Simulation summary

When an In atom (bonded to 6 O; 3.02 Å from the defect) at an O vacancy (charge +2; the missing O was bonded to 2 In and 1 Ga; nearest metals Ga at 2.0 Å, In at 2.2 Å, In at 2.6 Å, In at 3.0 Å and Ga at 3.4 Å) in amorphous oxide of In and Ga in the atomic ratio 2:1 is calculated with r2SCAN (remark: not checked against measurements; a learned potential made the glass; without the cell's charged background, about 0.2 eV higher per unit of positive charge; with the core hole its sign may differ), the initial-state In 1s binding-energy shift (relative to its element's mean in the defect-free film) is 0.15 eV and the initial-state In 1s binding-energy shift (relative to the same atom without the defect) is -0.29 eV.
When an In atom (bonded to 5 O; 2.94 Å from the defect) at an O vacancy (charge +2; the missing O was bonded to 3 In and 1 Zn; nearest metals In at 2.0 Å, Zn at 2.2 Å, In at 2.2 Å, In at 2.9 Å and Zn at 3.1 Å) in amorphous In-Ga-Zn oxide (In:Ga:Zn = 10:1:1) is calculated with r2SCAN (remark: not checked against measurements; a learned potential made the glass; includes a lasting rearrangement of the glass; without the cell's charged background, about 0.2 eV higher per unit of positive charge; with the core hole its sign may differ), the initial-state In 1s binding-energy shift (relative to its element's mean in the defect-free film) is 0.62 eV and the initial-state In 1s binding-energy shift (relative to the same atom without the defect) is 0.26 eV.